Calculated properties

[r2SCAN+rVV10] rhombohedral Sr₄IrO₆ [R-3c], Pb dopant on an Ir site, 1 out of 4: net spin moment of the cell = 3 μB, largest spin moment on one atom = 0.646 μB
[PBEsol+DMFT] tetragonal RuAsO₄ [I4₁md]: largest lasting moment of a d shell in the paramagnet = 0.870 μB, largest instantaneous moment of a d shell = 1.438 μB
[DFT (PBEsol)] tetragonal Hf₄TiCN₄ [I4/m], As dopant on a N site, 1 out of 16: substitution energy = 5.10 eV
[r2SCAN+D3(BJ)] monoclinic In₃Ga₅Te₄Se₄ [Pm], As dopant on a Se site (site 4 of 4), 1 out of 8: substitution energy = 1.39 eV
[DFT (PBEsol)] Sc2AsSb [C2/m]: volume = 22.0 Å³/atom
[optB86b-vdW] cubic NaCaCrH₆ [F-43m]: largest spin moment on one atom = 2.758 μB
[r2SCAN meta-GGA] orthorhombic La₂MnIr₃Si₄ [C222], Ge dopant on a Si site (site 3 of 3), 1 out of 12 (remark: doubtful: it includes the strain energy of another functional's geometry): substitution energy = 0.26 eV
[r2SCAN+rVV10] NaLiTe [P4/nmm], (100) surface, 9.0 Å film: electron affinity = 2.20 eV
[vdW-DF-cx] monoclinic CoNi₅ [P2/m]: density of states within about 0.2 eV of the Fermi level = 1.365 states/eV per atom, spin polarisation near the Fermi level = -75.88 %, largest spin moment on one atom = 1.654 μB
[HSE06 hybrid DFT] monoclinic In₂Ga₆N₇Sb [Pm], neutral Ga-on-In antisite defect (2-fold site), 32-atom simulation cell, with respect to the elemental phases (remark: doubtful: it includes the strain energy of another functional's geometry): defect formation energy = -0.29 eV
[HSE06 hybrid DFT] tetragonal NbPt₈ [I4/mmm]: computed band gap = 0.00 eV
[r2SCAN+rVV10] Co3Ni5 [Pmm2], neutral Co vacancy (site 3 of 3), 32-atom cell, Co-rich (remark: doubtful: it includes the strain energy of another functional's geometry): defect formation energy = 1.75 eV
[HSE12+SOC] Y₅Ir₂, (001)-oriented film, approx. thickness 7 Å, Co instead of the outermost Ir: work function = 2.98 eV
[r2SCAN meta-GGA] monoclinic Ba₃Cu₂Si₄ [C2/m], (001)-oriented surface, film thickness 8.7 Å: computed band gap = 0.00 eV
[HISS] tetragonal AgCu₂MnSe₄ [I-42m], Pb dopant on an Ag site, 1 out of 4: net spin moment of the cell = 10.5 μB, largest spin moment on one atom = 4.065 μB
[DFT (PBEsol)] tetragonal ordered Zr₀.₈Ti₀.₂C [I4/mmm], (110)-oriented surface, film thickness 4.6 Å: surface energy = 1.83 J/m2
[OFR2] monoclinic V₂MoSe₆ [C2/m] (remark: doubtful): density of states within about 0.2 eV of the Fermi level = 0.349 states/eV per atom
[DFT-LDA] tetragonal RbCaH₂F [P4/mmm], Mg dopant on a Ca site, 1 out of 6: computed widest gap near the Fermi level = 2.543 eV, computed gap between filled and empty levels = 2.543 eV
[HSE06 hybrid DFT] triclinic In₇GaGeP₇ [P1], intermediate defect pair (remark: doubtful: it includes the strain energy of another functional's geometry): interaction energy of the pair (negative for attraction) = -0.030 eV
[r2SCAN meta-GGA] Ti3Co2Cu [P-3m1]: bulk modulus = 150 GPa
[DFT (PBEsol)] monoclinic K₃NaAu₂Bi₂ [Pm], Zn dopant on an Au site, 1 out of 8: computed gap between filled and empty levels = 0.000 eV
[r2SCAN+SOC] trigonal BaSrZn₂Sn₂ [P-3m1], (11-20)-oriented surface, film thickness 9.2 Å (remark: doubtful: the cells may differ in a second way, such as a distortion that only some of them made, so their differences needn't come from the stated change): ionization energy = 3.20 eV
[sX-LDA] monoclinic Rb₂HOCl [P2₁/m]: mean electron mass = 0.43 m_e
[HSE06 hybrid DFT] tetragonal HfZrBi [I4mm], (110)-oriented surface, film thickness 10.6 Å: work function = 3.79 eV